With r2SCAN, we obtain for Hf3Nb3C4 [P3m1, #156] a volume per atom of 14 A^3/atom.
Calculations on NaMo3O9 [P6/mmm, #191] with PET-OMAD-S (machine-learned potential) yield a volume per atom of 14 A^3/atom.
With LDA, we obtain for FeCoPt2B4 [Pm] a volume per atom of 9 A^3/atom.
With PBE+D3(BJ), we obtain for K5AgSe3 [P-62m] (+1.5% biaxial strain in the (0001) plane) a strain energy of 2.713 meV/atom and a mean in-plane normal stress in the tension-positive convention of 0.788 GPa.
Calculations on TaVO4 [Cmmm] with revPBE yield a volume per atom of 11 A^3/atom.
Calculations on ditantalum pentoxide [P-1, #2] with AM05 yield a ΔEf of -2.9 eV/atom. Experiment gives Ta2O5 (β) a formation enthalpy of -489 kcal/mol (powder, 298.15 K, combustion bomb calorimetry).
With revPBE, we obtain for spinel Mg2VO4 (spins ferromagnetic) (remark: doubtful: the average over energy may be far from the value at the Fermi level itself, and can even change the other way) a near-Fermi-level density of states (DOS, window half-width ≈ 0.4 eV) of 0.367 states/eV per atom.
With PBEsol, we obtain for a sheet of C a unit-cell edge length a of 2.462 Å, an average nearest-neighbor distance ⟨dNN⟩ of 1.421 Å, a geometric thickness (center to center of the outermost atoms) of 0.000 Å, a distance from carbon to the closest atom in its first coordination shell of 1.421 Å and a longest C bond length in the first coordination shell of 1.421 Å.
Calculations on Sc2AlIn3N6 [P1, #1] (at 2.5 GPa) with PBEsol yield a volume per atom of 14 A^3/atom.
Calculations on Fe4Co3Pd [P4/mmm] (on the lattice of Fe4Co3Ni) with revPBE yield a theoretical band gap of 0.0 eV.
With SevenNet-l3i5 (machine-learned potential), we obtain for ordered Ga0.5Al0.5Sb [R3m, #160] (-2.25% uniaxial strain along [0001]) (remark: without LO-TO splitting) an ω_max(Γ) of 271 cm⁻¹.
With RPBE, we obtain for a sheet of In2SeS (remark: doubtful) an ionization energy of 6.1 eV.
With PBEsol, we obtain for K2NiF4-type distrontium stannate [I4/mmm, #139] (+1.2% biaxial strain in the (100) plane) an effective mass of electrons of 0.34 m0.
With LDA, we obtain for Si4GeSn3 [Cm] (-1.5% biaxial strain in the (001) plane) a volume per atom of 24 A^3/atom.
With r2SCAN, we obtain for Ru2RhCoAl4 [P4/mmm] (remark: doubtful: it includes the strain energy of another functional's geometry) a ΔEf of -0.8 eV/atom.
With PBEsol, we obtain for ordered Zr0.5Ti0.5Se2 [P2/m, #10] (+2.4% biaxial strain in the (100) plane, other dimensions held) a near-Fermi-level density of states (DOS, window half-width ≈ 0.2 eV) of 0.143 states/eV per atom.
With PBE, we obtain for Sr2Ni2Al [Fdd2, #43] a unit-cell edge length a of 10.03 Å, a b-axis lattice constant of 15.28 Å and a length of lattice vector c of 5.937 Å.
Calculations on ordered Hf0.5Zr0.5Si2 [F222, #22] with PBE yield a density of 6.436 g/cm^3, an average nearest-neighbor distance ⟨dNN⟩ of 2.651 Å, a unit-cell edge length a of 5.086 Å, a b-axis lattice constant of 8.663 Å, a length of lattice vector c of 8.948 Å and a ⟨dNN⟩ (Zr site, 10-fold coordination) of 2.829 Å.
Calculations on a sheet of Zr2VWSe8 (on the lattice of Zr2VWS8) with LDA (remark: doubtful) yield a net magnetization of 0.1 μB/atom.
Calculations on Mn3Fe3Sn2 [P-6m2, #187] (+3% biaxial strain in the (0001) plane, other dimensions held) with PBE (remark: doubtful: the cell may not be fully relaxed) yield a near-Fermi-level density of states (DOS, window half-width ≈ 0.2 eV) of 1.017 states/eV per atom, a spin polarization around the Fermi energy of -19.42 %, a max. atomic spin moment ms of 2.518 μ_B, a strain energy of 21.53 meV/atom and a mean in-plane normal stress in the tension-positive convention of 5.851 GPa.
With r2SCAN, we obtain for ordered Ta0.375Nb0.625N [P3m1, #156] (+1.5% uniaxial strain along [0001]) a strain averaged over the two transverse directions of -0.245 %.
Calculations on Ga2InBi3 [P-3m1, #164] with PBEsol yield a unit-cell edge length a of 5.378 Å, a length of lattice vector c of 6.268 Å, a density of 9.319 g/cm^3 and an average nearest-neighbor distance ⟨dNN⟩ of 3.129 Å.
Calculations on GeSi2 [I-4m2, #119] (+1% biaxial strain in the (001) plane) with GFN1-xTB (tight binding) (remark: without LO-TO splitting) yield an ω_max(Γ) of 425 cm⁻¹.
Calculations on CoPt2Ni [Cm, #8] with PET-OMat-S (machine-learned potential) yield a GH of 80.67 GPa, an E_Hill of 211.4 GPa, a Poisson's ratio (Hill) of 0.310, a longitudinal wave velocity of the polycrystalline aggregate of 4.318 km/s, a polycrystalline transverse sound velocity of 2.264 km/s and a Debye temperature from elastic constants of 317.4 K.